Q: What does LAK on r2SCAN geometries give for a Ga atom (bonded to 4 O; 2.79 Å from the defect) at an O vacancy holding two H (charge +2; as one H on metal and a hydroxyl; the missing O was bonded to 3 Ga; nearest metals Ga at 1.9 Å, Ga at 2.0 Å, Ga at 2.1 Å, Zn at 3.0 Å and Ga at 3.1 Å) in a-GaZnO (Ga:Zn = 5:1) (remark: such values missed their lab check; a learned potential made the glass)?
A: The quadrupole coupling C_Q of ⁷¹Ga is 14.1 MHz.

Q: What does rev-vdW-DF2 give for AlH2(Me-amd) adsorbed on Al-terminated NiAl(100) (Me-amd: N,N'-dimethylacetamidinate)?
A: The zero-point energy change on adsorption is 0.04 eV, the work function change on adsorption (one adsorbate per 1.0 nm²) is -0.37 eV and the highest harmonic wavenumber of the adsorbate is 2998 cm-1.

Q: What does r2SCAN with half a core hole give for an O atom (neighbours Ga at 1.89 Å (which has 5 O), Ga at 1.93 Å (5 O), In at 2.05 Å (5 O)) in a-InGaO (In:Ga = 1:5) (defect-free, quenched sample 3, rearranged to a lower-energy structure, broadened by 1 eV, energy axis aligned to the experimental ZnO peak) (remark: such values missed their lab check; a learned potential made the glass)?
A: The onset of the O K-edge absorption (where the cross-section reaches 0.25 Mb) is 532.29 eV, the centroid of the O K-edge absorption (over 528 to 548 eV) is 539.55 eV, the peak energy of the O K-edge absorption (1st of 3 peaks) is 534.4 eV, the peak energy of the O K-edge absorption (2nd of 3 peaks) is 540.3 eV and the peak energy of the O K-edge absorption (3rd of 3 peaks) is 542.2 eV.

Q: What does ωB97X-D3(BJ) give for SiBr3OCH3 + CH3OH → SiBr2(OCH3)2 + HBr (gas-phase protonolysis)?
A: The reaction entropy at 298 K and 1 bar is -25.4 J/(mol K) and the zero-point contribution to the reaction enthalpy is -8.8 kJ/mol.

Q: What does r²SCAN give for a C-for-B substitution next to a Si-for-B substitution in c-boron nitride (charge 0, Cs symmetry, atom: the defect's C, with 3 N and 1 Si as neighbours)?
A: The on-site force constant (stiffest axis, with all other atoms held) is 42.5 eV/Å², the on-site force constant (middle axis, with all other atoms held) is 41.8 eV/Å² and the on-site force constant (softest axis, with all other atoms held) is 27.7 eV/Å².

Q: What does GGA-PBEsol give for the band of the bend of CH bonded to two C and Ru (the 5th highest in wavenumber of 6 such; 2 modes per cell) at the reacting site after the step O-H* + RuCpEt(CO)2 → O-Ru(C5H5)(CO)2* + C2H6 on hydroxylated α-cristobalite SiO2(101) (single silanols, 4.9 OH/nm²) (1.6 nm² supercell) (remark: not checked against measurements; the product may have lower forms)?
A: The infrared intensity (per cell, field normal to the surface) is 1.2 km/mol.

Task: estimate the optB88-vdW on rev-vdW-DF2 geometries result for an ordered monolayer of the aminosilane C6H17NSi (O-H* + R-SiMe2(NMe2) → O-SiMe2R* + HNMe2, R = ethyl) on 4H-SiC(0001), with one OH on each top Si atom (remark: this kind of calculation missed its lab check; on the hexagonally stacked one of this polytype's two terraces).
Answer: packing density with the lowest energy per molecule (out of 2.04, 2.44 and 3.05) 2.04 molecules/nm²

Q: What does HSE06 ΔSCF on r2SCAN geometries give for a vacancy of O next to a vacancy of O in α-quartz GeO2 [P3121] (charge +2, atom: Ge with 2 O at 1.80 to 1.83 Å, 1.3 Å from the defect) (remark: such values missed their lab check; an unsure alignment)?
A: The core-level Ge 2p binding-energy shift (relative to the perfect crystal) is 0.06 eV.

Task: estimate the LAK on r2SCAN geometries result for an In atom (bonded to 6 O; 3.69 Å from the defect) at an O vacancy holding one H (charge +1; as H on metal; the missing O was bonded to 1 In, 2 Ga and 1 Zn; nearest metals Ga at 1.9 Å, In at 2.4 Å, Zn at 2.5 Å, Ga at 2.6 Å and Ga at 3.5 Å) in amorphous In-Ga-Zn oxide (In:Ga:Zn = 3:2:1) (remark: such values missed their lab check, which had only other elements; a learned potential made the glass).
Answer: quadrupole coupling C_Q of ¹¹⁵In -100 MHz

Q: What does r²SCAN give for Ni at the Σ3 (112)[1-10] symmetric tilt grain boundary in fcc Rh (substituting for Rh, 2.83 solute atoms per nm²) (remark: the functionals differ on the solute's moment)?
A: The magnetic moment of the Ni solute is 0.80 μB.

Task: estimate the r2SCAN with HSE06 band edges result for a Ga-for-Al substitution in AlInP2 [P-4m2] (Δμi = 0 for all elements, relative to the elemental phases) (remark: not checked against measurements).
Answer: formation energy with Fermi level in mid gap 0.50 eV and most stable charge with Fermi level in mid gap 0.00 e

Q: What does RPBE-D3(0) on r2SCAN+rVV10 geometries give for one Se atom on free-standing 1H-MoS2 monolayer containing one O_S substitution in the upper S sublayer (remark: barely checked against measurements)?
A: The binding energy (at its deepest site, against the free atom, positive if bound) is 1.49 eV and the energy relative to an adatom on the pristine sheet (at its deepest site) is 0.03 eV.